- amorphous HfO₂ with 6.7 OH per 100 Å² of surface, reaction C6H6N* + H2O → aniline + OH* at a full inhibitor layer of aniline (bound by aniline + OH* → C6H6N* + H2O; 4.2 per nm²), supercell area of 1.19 nm²: r2SCAN+rVV10 (remark: one patch of a glass that a learned potential made) H-N distance at the transition state (a bond that the reaction forms) 1.03 Å, O-Hf distance at the transition state (a bond that the reaction forms) 2.76 Å, O-H distance at the transition state (a bond that the reaction breaks) 1.67 Å, N-Hf distance at the transition state (a bond that the reaction breaks, shorter of two) 2.92 Å, N-Hf distance at the transition state (a bond that the reaction breaks, longer of two) 4.49 Å, lower bound on the transition state's imaginary frequency 79 cm-1